Ni5Sb in P-62m by DFT (r2SCAN) (remark: the magnetic order is undecided) -> total magnetic moment per atom 0.00 μB/atom